Simulation summary

diamond cubic Si [Fd-3m], Al on Si's site next to interstitial Fe, charge +1, spin 2, about Cs symmetry, nucleus: Si with 4 Si at 2.36 to 2.40 Å and 1 Fe at 2.90 Å, 2.9 Å from the atom with the most spin, mean of 2 alike / HSE06 / Voronoi atomic spin population ρ: 0.006 electrons / site-projected net spin of s character (PAW sphere): 0.002 electrons / Np↑ − Np↓ in the atom's PAW sphere: 0.002 electrons / Nd↑ − Nd↓ in the atom's PAW sphere: 0.002 electrons